low-density amorphous structure of InGaZnO4 at 5.24 grams per cubic centimetre, O atom (bonded to 1 In and 3 Zn; to 2 In and 2 Zn without the defect; 3.70 Å from the defect) at interstitial H (charge +1; as a hydroxyl; nearest metals Ga at 2.4 Å, Ga at 2.6 Å, In at 2.8 Å, In at 3.1 Å and Zn at 3.3 Å)
functional: HSE06 on r²SCAN geometries
remark: such values missed their lab check; a learned potential made the glass; includes a lasting rearrangement of the glass
electric quadrupole coupling constant C_Q of the O-17 nucleus: -3.03 MHz